Simulation summary

| formula | symmetry | functional | valence-band separation E_v1 − E_v2 [eV] |
|---|---|---|---|
| triclinic C14H12O3 | P-1 | r2SCAN+rVV10 | 0.14 |
| monoclinic O5SiW | C2/c | DFT-r2SCAN | 0.18 |
| monoclinic CaO8TeTi2 | C2/m | DFT-r2SCAN | 0.50 |
| trigonal rubidium gallium thorium bromide RbGaThBr6 | P-31c | r2SCAN+rVV10 | 0.00 |
| hexagonal K-Sn-Bi compound KSnBi | P63mc | r2SCAN+rVV10 | 0.50 |
| LaZnInSe3 | P21/m | r2SCAN+rVV10 | 0.15 |
| GaPO4 | R-3 | DFT-r2SCAN | 0.00 |
| trigonal CF2Y2 | P-3m1 | DFT-r2SCAN | 0.00 |